Formula; Space group; System; Functional; Remark; Result; experiment
N_O defect in a-In-Ga-Zn-O with a cation ratio of In:Ga:Zn = 2:2:1; -; mean over sites; r2SCAN; "a learned potential made the glass; not checked against measurements, and a related check on crystals missed; a single hole may be bound too weakly"; (1+/0) defect level above the top of the valence band 0.57 eV; -
monoclinic HfO2; P21/c; La on Hf's site next to Nb on Hf's site, in its lowest form at each charge; DD-r2SCAN; not checked against measurements; "(1+/0) defect level above the top of the valence band 1.06 eV; rate of change with pressure of ET − EV for the (+1/0) level 2 meV/GPa; pressure dependence of the (+1/0) level depth below EC, d(EC − ET)/dP 5 meV/GPa"; -
diamond cubic Si; Fd3̄m; (Pt_Si + Zn_Si) complex, in its lowest form at each charge; DD-r2SCAN; -; "(0/1-) defect level above the top of the valence band 0.91 eV; rate of change with pressure of ET − EV for the (0/-1) level 12 meV/GPa; pressure dependence of the (0/-1) level depth below EC, d(EC − ET)/dP -29 meV/GPa"; -
beta-Si3N4; P63/m; B on Si's site next to a vacancy of N, on the N site with 3 Si neighbours at a mean 1.73 Å, net spin 0 μB at charge 0 and 1 μB at charge -1; r2SCAN; "one charge is never the lowest (negative U); this method missed its lab check"; "(0/1-) defect level above the top of the valence band 4.17 eV; (0/1-) defect level below the bottom of the conduction band 0.82 eV"; -
orthorhombic Sb₂Se₃; -; Li_Sb, on the 4c site with 6 Se neighbours at a mean 2.95 Å; HSE06; -; "(0/2-) defect level above the top of the valence band 0.45 eV; (0/2-) defect level below the bottom of the conduction band 1.00 eV"; -
cubic Y₂O₃; -; Ge_Y, on the Y site with 6 O neighbours at a mean 2.28 Å, net spin 0 μB at charge -1 and 1 μB at charge -2, in a metastable form at charge -1; r2SCAN; this method missed its lab check; "(1-/2-) defect level above the top of the valence band 4.16 eV; (1-/2-) defect level below the bottom of the conduction band 0.51 eV"; -
monoclinic Al₇BN₈; Cm; vanadium atom occupying a B lattice site, an ordered alloy; r2SCAN with HSE06 band edges; "less sure for a partly filled d or f shell; the host's gap may be too narrow; this method missed its lab check"; "(2+/1+) defect level above the top of the valence band 1.52 eV; (2+/1+) defect level below the bottom of the conduction band 3.57 eV; (1+/0) defect level above the top of the valence band 2.23 eV; (1+/0) defect level below the bottom of the conduction band 2.85 eV; (0/1-) defect level above the top of the valence band 4.18 eV; (0/1-) defect level below the bottom of the conduction band 0.90 eV"; -
HfZrO₄; Pc; Au_Hf, net spin 0 μB at charge -1 and 1 μB at charge -2; DD-r2SCAN; -; "(1-/2-) defect level above the top of the valence band 3.24 eV; (1-/2-) defect level below the bottom of the conduction band 3.09 eV"; -
cubic Mg₃CdTe₄; P4̄3m; Mo_Cd, an ordered alloy; r2SCAN+rVV10 with HSE06 band edges; "spin-orbit coupling matters here, and is left out; less sure for a partly filled d or f shell; the host's gap may be too narrow"; "(2+/1+) defect level above the top of the valence band 0.68 eV; (2+/1+) defect level below the bottom of the conduction band 2.08 eV; (1+/1-) defect level above the top of the valence band 1.74 eV; (1+/1-) defect level below the bottom of the conduction band 1.02 eV"; -
rhombohedral BaTiO3; R3m; interstitial Au; r2SCAN with HSE06 band edges; "a lower state may be missing; spin-orbit coupling matters here, and is left out; less sure for a partly filled d or f shell; the host's gap is unsure"; "(3+/1+) defect level above the top of the valence band 2.27 eV; (3+/1+) defect level below the bottom of the conduction band 1.69 eV"; -
In-site Re in free-standing InSe single layer; -; -; HSE06; "the defect holds the carrier little better than the perfect sheet does; such values missed their lab check"; "(2+/1+) defect level above the top of the valence band -0.19 eV; (2+/1+) defect level below the bottom of the conduction band 2.46 eV; vacuum-referenced (+2/+1) charge transition level -6.62 eV"; -
cubic BAs; F-43m; Mn on B's site, net spin 4 μB at charge 0 and 5 μB at charge -1; HSE06; -; "(0/1-) defect level above the top of the valence band 0.49 eV; (0/1-) defect level below the bottom of the conduction band 1.34 eV"; -
an adatom of Ca on free-standing monolayer 2H-WSe2; -; -; dielectric-dependent range-separated hybrid r2SCAN; such values missed their lab check; "(2+/1+) defect level above the top of the valence band 0.56 eV; (2+/1+) defect level below the bottom of the conduction band 2.02 eV; vacuum-referenced (+2/+1) charge transition level -5.21 eV; (1+/0) defect level above the top of the valence band 1.83 eV; (1+/0) defect level below the bottom of the conduction band 0.75 eV; vacuum-referenced (+1/0) charge transition level -3.94 eV"; -
wurtzite AlN; P63mc; Ti on Al's site next to Y on Al's site, in its lowest form at each charge; HSE06; not checked against measurements; "(1+/0) defect level above the top of the valence band 3.54 eV; rate of change with pressure of ET − EV for the (+1/0) level 11 meV/GPa; pressure dependence of the (+1/0) level depth below EC, d(EC − ET)/dP 33 meV/GPa"; -
diamond-cubic Ge; -; Au_Ge, in its lowest form at each charge; r2SCAN; "the spin is unsure; one charge would lose its carrier to a band"; "(1+/0) defect level above the top of the valence band -0.01 eV; rate of change with pressure of ET − EV for the (+1/0) level 3 meV/GPa; pressure dependence of the (+1/0) level depth below EC, d(EC − ET)/dP 43 meV/GPa"; Ge (Fd-3m): defect level above the valence band 0.053 eV (for Au, donor)
Ta3N5; Cmcm; K on Ta's site, on the 8f site with 6 N neighbours at a mean 2.09 Å; r2SCAN with HSE06 band edges; a charge may not be stable; "(4+/3+) defect level above the top of the valence band 0.16 eV; (4+/3+) defect level below the bottom of the conduction band 2.11 eV; (3+/2+) defect level above the top of the valence band 0.33 eV; (3+/2+) defect level below the bottom of the conduction band 1.94 eV"; -
wurtzite GaN; P63mc; Li on Ga's site next to interstitial Li, in its lowest form at each charge; HSE06; not checked against measurements; "(0/1-) defect level above the top of the valence band 0.60 eV; rate of change with pressure of ET − EV for the (0/-1) level -12 meV/GPa; pressure dependence of the (0/-1) level depth below EC, d(EC − ET)/dP 50 meV/GPa"; -
zinc-blende GaAs; F4̄3m; Hf_Ga, in its lowest form at each charge; HSE06; one charge would lose its carrier to a band; "(1+/0) defect level above the top of the valence band 1.29 eV; rate of change with pressure of ET − EV for the (+1/0) level -6 meV/GPa; pressure dependence of the (+1/0) level depth below EC, d(EC − ET)/dP 123 meV/GPa"; -
an extra Ni atom in amorphous Y2O3; -; mean over cells' lowest sites; HSE06 on r2SCAN geometries; "not checked against measurements; a learned potential made the glass; an electronic state is unsure"; (1+/0) defect level above the top of the valence band 3.63 eV; -
α-Al₂O₃; -; (La_Al + V_O) complex, net spin 1 μB at charge -1 and 0 μB at charge -2; HSE06; the spin is unsure; "(1-/2-) defect level above the top of the valence band 7.91 eV; (1-/2-) defect level below the bottom of the conduction band 0.20 eV"; -
inverse spinel Zn₂SnO₄; P4₁22; As_Sn; DD-RSH-CAM; "a lower state may be missing; the host's gap may be too wide; this method missed its lab check"; "(1+/1-) defect level above the top of the valence band 4.62 eV; (1+/1-) defect level below the bottom of the conduction band 0.16 eV"; -
cubic InAl₃P₄; P4̄3m; Na_Al, an ordered alloy; DD-RSH-CAM; -; "(1+/0) defect level above the top of the valence band 0.23 eV; (1+/0) defect level below the bottom of the conduction band 2.31 eV; (0/1-) defect level above the top of the valence band 0.78 eV; (0/1-) defect level below the bottom of the conduction band 1.77 eV; (1-/2-) defect level above the top of the valence band 1.13 eV; (1-/2-) defect level below the bottom of the conduction band 1.42 eV"; -
orthorhombic PbZrO₃; Pbam; B_Zr; r2SCAN with HSE06 band edges; "the host's gap is unsure; the carriers probably lie mostly on the host's atoms; this method missed its lab check"; "(1+/1-) defect level above the top of the valence band 0.73 eV; (1+/1-) defect level below the bottom of the conduction band 3.12 eV"; -
4H-SiC; P63mc; Al on Si's site next to interstitial F, in its lowest form at each charge; HSE06; "the pair may not be bound; its two charges lie on unlike sites or axes; not checked against measurements"; "(0/2-) defect level above the top of the valence band 1.65 eV; rate of change with pressure of ET − EV for the (0/-2) level 0 meV/GPa; pressure dependence of the (0/-2) level depth below EC, d(EC − ET)/dP 3 meV/GPa"; -
rhombohedral Pb₂ZrTiO₆; R3m; Fe_Ti; DD-RSH-CAM; "less sure for a partly filled d or f shell; the carriers may be the host's own; a charge may not be stable; this method missed its lab check"; "(1-/4-) defect level above the top of the valence band 2.81 eV; (1-/4-) defect level below the bottom of the conduction band 1.61 eV"; -
rutile GeO2; P42/mnm; N on O's site, net spin 1 μB at charge +4 and 0 μB at charge +3, in a metastable form at charge +3; HSE06; "it has rearranged away from the named sites; the same atoms are lower as another defect; one charge is never the lowest (negative U)"; "(4+/3+) defect level above the top of the valence band 0.58 eV; (4+/3+) defect level below the bottom of the conduction band 3.19 eV"; -
substrate-free 1L-TiS₃ with one adsorbed H atom; -; -; rev-vdW-DF2; "a carrier spreads over the cell; the same atoms are lower as another defect; such values missed their lab check"; "(0/1-) defect level above the top of the valence band 0.48 eV; (0/1-) defect level below the bottom of the conduction band -0.18 eV; vacuum-referenced (0/-1) charge transition level -5.10 eV"; -
cubic MgZn₃Se₄; P4̄3m; Ptᵢ, an ordered alloy; r2SCAN with HSE06 band edges; "a lower state may be missing; spin-orbit coupling matters here, and is left out; less sure for a partly filled d or f shell; the host's gap may be too narrow"; "(2+/1+) defect level above the top of the valence band 0.33 eV; (2+/1+) defect level below the bottom of the conduction band 2.31 eV; (1+/0) defect level above the top of the valence band 0.72 eV; (1+/0) defect level below the bottom of the conduction band 1.92 eV"; -
GaAlSb2; P-4m2; interstitial Mn, an ordered alloy; r2SCAN+rVV10 with HSE06 band edges; "not converged with the cell's size; a lower state may be missing; spin-orbit coupling matters here, and is left out; less sure for a partly filled d or f shell"; "(1+/0) defect level above the top of the valence band 1.08 eV; (1+/0) defect level below the bottom of the conduction band 0.01 eV"; -
luzonite Ga3AlAs4; P-43m; Sr on Ga's site, an ordered alloy; r2SCAN with HSE06 band edges + a polaron self-interaction correction; "may be too deep; this method missed its lab check"; "(0/1-) defect level above the top of the valence band 0.52 eV; (0/1-) defect level below the bottom of the conduction band 1.16 eV"; -
zinc-blende GaP; -; Gaᵢ, net spin 0 μB at charge +3 and 1 μB at charge +2; DD-r2SCAN; -; "(3+/2+) defect level above the top of the valence band 0.27 eV; (3+/2+) defect level below the bottom of the conduction band 2.09 eV"; -
zircon-type HfSiO₄; -; Mn_Si; r2SCAN with HSE06 band edges; "less sure for a partly filled d or f shell; a lower state may be missing; a charge may not be stable; the carriers may be the host's own; the host's gap may be too narrow; this method missed its lab check"; "(3+/2+) defect level above the top of the valence band 0.04 eV; (3+/2+) defect level below the bottom of the conduction band 7.20 eV"; -